Calculated properties

| Formula | Space group | Method | Computed Eg^dir − Eg (DD-RSH-CAM) [eV] |
|---|---|---|---|
| Zn2SeIBr | Imm2 | DD-RSH-CAM with spin-orbit coupling | 0.00 |
| monoclinic SnCdNa2O4 | P2/m, #10 | DD-RSH-CAM with spin-orbit coupling | 0.03 |